First-principles data

r²SCAN+D3(BJ) gives the point defect Sr(K) (site 2 of 2) in potassium indium bismuth chloride (K2InBiCl6) (R3) (1/8 substitution) a substitutional energy of -0.4 eV.